DFT results

silver copper aluminum telluride (AgCuAl₂Te₄) (I4̄, #82), Mg-on-Al substitution (Mg_Al), 2d position, fractional coordinates 0, 0.5, 0.75, optimal growth conditions for forming this defect by r²SCAN+rVV10 with HSE06 band edges -> formation energy in the 0 charge state with the Fermi level at the valence band maximum 0.81 eV, formation energy in the -1 charge state with the Fermi level at the valence band maximum 0.89 eV